DFT results

| Formula | Symmetry | System | Functional | Remark | Surface energy γ [J/m^2] |
|---|---|---|---|---|---|
| Zr6PbTe | Pm-3 | (210) face | r2SCAN+rVV10 | - | 1.61 |
| Na3BSe3 | P63/m | (0001) face | DFT-r2SCAN | - | 0.21 |
| lanthanum nickel borocarbide | I4/mmm | (213) face, spin-restricted | DFT-r2SCAN | - | 1.61 |
| Li2CaSnS4 | I-42m | (001) face | r2SCAN+rVV10 | - | 0.54 |
| Cs2NaP3O9 | P213 | (201) face | DFT-r2SCAN | - | 0.30 |
| HgInPb3Bi | P-6 | (21-31) face | DFT (LDA) | - | 0.47 |
| CdAlSiAs3 | P21 | (102) surface | DFT-r2SCAN | - | 0.60 |
| tellurium(IV) oxide | P-3m1 | (0001) face | DFT-r2SCAN | - | 0.04 |
| Sb2TeSe2 | Pnma | (100) face | r2SCAN+D4 | - | 0.15 |
| LiCu2AlS4 | I-4 | (101) surface | DFT-r2SCAN | perhaps lowered by a distortion | 0.47 |
| AgCu4CdSn2Te4Se4 | P-42m | (112) face | DFT-PBEsol | - | 0.40 |
| BeMoO4 | P3121 | (01-12) surface | DFT-r2SCAN | - | 0.52 |
| ErMg2Hg3 | P-3m1 | (10-12) surface | DFT (LDA) | - | 0.93 |
| Mg6HfN2 | P-3m1 | (0001) face | DFT-r2SCAN | - | 0.60 |
| nitryl fluoride | C2/c | (20-1) face | r2SCAN+rVV10 | - | 0.10 |
| Mg6SeS5 | C2/m | (10-1) face | DFT-r2SCAN | - | 0.47 |